compound; space group; method; remark; result
AgCo2InTe6; #8; r²SCAN+rVV10; -; net magnetic moment 0.00 μB per atom
LaRuSiO5; #15; r²SCAN+rVV10; -; calculated band gap 0.49 eV
CaMgRh2O5; #10; r²SCAN; -; calculated least direct gap 0.95 eV
RuSi2O7; P21/m; r²SCAN+rVV10; -; "density 3.34 g/cm³; energy above competing phases 223 meV/atom; cohesive energy 5.62 eV/atom; states at Fermi level 0.21 per eV per atom"
NbMoSn2; Pmma; r²SCAN; -; volume 25.5 Å³ per atom
Ga2SiTe5; #78; r²SCAN+rVV10; -; net magnetic moment 0.00 μB per atom
Cu3O4; #2; r²SCAN; the magnetic order is undecided; net magnetic moment 0.14 μB per atom
ZnInHfN3; R-3m; r²SCAN; -; net magnetic moment 0.00 μB per atom
Cs2PtH6; #225; HSE06; -; calculated least direct gap 4.89 eV
PbSnTe2; R-3m; r²SCAN+rVV10; -; bulk modulus 46 GPa
Fe2GeO5; Pbam; HSE06; -; formation energy -1.71 eV per atom
CaAuInO4; #15; r²SCAN; -; volume 13.8 Å³ per atom